Simulation summary

Compound; Symmetry; System; lab value; Method; Remark; Result
C10ZnMn2O10; #2; -; -; HSE06 hybrid DFT; -; calculated smallest direct gap 4.165 eV
NbSn2SSe5; #156; pressure: 1.5 GPa; -; r2SCAN+D3(BJ); -; density of states within about 0.2 eV of the Fermi level 0.262 states/eV per atom
spinel ZnGa2O4; -; uniaxial [001] strain of +1.6%; -; HSE06 hybrid DFT; -; volume 10.5 Å³/atom
HfVSnS6; P3m1; spins ferromagnetic; -; DFT-LDA; doubtful: it includes the strain energy of another functional's geometry; energy of formation -1.16 eV/atom
Nb2Mn2FeAl; Cmcm; -; -; HSE06 hybrid DFT; -; "density of states within about 0.4 eV of the Fermi level 0.532 states/eV per atom; spin polarisation near the Fermi level -15.16 %; largest spin moment on one atom 2.916 μB"
CoNi7; #225; under biaxial strain of -1% in the (001) plane; -; DFT-LDA; -; volume 9.9 Å³/atom
TaCu3; #187; -; -; PET-OMat-S (machine-learned potential); -; "elastic constant C44 44.81 GPa; Poisson's ratio (Hill average) 0.422; longitudinal speed of sound in a polycrystal 3.832 km/s; transverse speed of sound in a polycrystal 1.411 km/s; elastic Debye temperature 198.4 K"
CaZrO3; Cmcm; -; CaZrO3 (perovskite type, Pnma): density = 4.621 g/cm³ (X-ray cell volume); r2SCAN meta-GGA; -; "density 4.530 g/cm³; mean distance to the nearest neighbour 2.156 Å; lattice constant a 8.029 Å; lattice constant b 8.089 Å; lattice constant c 8.096 Å; mean distance from the Ca site to its first shell of neighbours 2.639 Å"